DFT results

trigonal magnesium cadmium sulfide (Mg5CdS6) (P31m)
functional: r2SCAN, without spin-orbit coupling, over all directions
CBM effective mass: 0.29 m₀

orthorhombic Ho2Ni2Al intermetallic (Immm)
functional: r²SCAN
shear modulus G: 40 GPa
Young's modulus: 106 GPa